Calculated properties

PET-OMAD-S (machine-learned potential) predicts that TaNbRu2Cu4 [Pmm2] (-1% uniaxial strain along [001]) has an energy relative to the unstrained cell of 0.527 meV/atom and a uniaxial stress, positive in tension of -1.199 GPa. optB86b-vdW+U+SOC gives AlSc₃ [Pm3̄m, #221] a density of states within about 0.4 eV of the Fermi level of 1.274 states/eV per atom. DFT (PBEsol) gives MnHf₆AsP [P6̄, #174] (spins antiparallel between neighbouring (101̄1) planes) (remark: doubtful) a net magnetic moment of 0.00 μB per atom. rev-vdW-DF2 gives SnV2S6 [C2/m] (spins alternating (010) planes) a net magnetic moment of 0.00 μB per atom.